Simulation summary

According to r²SCAN molecular dynamics, one impact of a neutral 50 eV Ar atom on chlorinated monoclinic HfO2(-111) with 2.3 terminal and 6.9 bridging Cl per nm² (incident along the normal, aimed at a point 0.1 Å from the highest Hf atom, on a line that passes 0.10 Å from Hf at the top and 1.27 Å from O 1.5 Å below the top, slab at 0 K) (remark: one trajectory, not a mean) has a largest kinetic energy acquired by a recoiling Cl atom of the target of 1.73 eV.